Within r2SCAN, LiSi (lithium monosilicide) (space group P4/mmm) is found to have a net magnetization of 0.00 μB per atom.
Th2O(PO4)2 (space group Cmce) was studied in r2SCAN+rVV10, where its net magnetization equals 0.00 μB per atom.
Within r2SCAN, CsRbZrF6 (space group P6_3mc) is found to have a net magnetization of 0.00 μB per atom.
Cs2MgI4 (space group P21/m) was studied in r2SCAN+rVV10, where its net magnetization equals 0.00 μB per atom.